compound, case, method, remark, smallest bonded Hf–O distance [angstrom], longest Hf-O bond distance [angstrom], Hf–Cl bond length to the adsorbate [angstrom]
amorphous HfO2 with 6.7 OH per nm², "surface Hf atom (bonded to 6 O, and to Cl of the adsorbate; 1.3 Å below the adsorbate-free surface's top heavy atom) beside reacted GeCl4 (split into Cl3Ge (on O) and Cl (on Hf)), coverage 0.84 per nm²", r2SCAN+rVV10, "one small patch, and a learned potential made the glass; other products may be lower", 2.01, 2.34, 2.51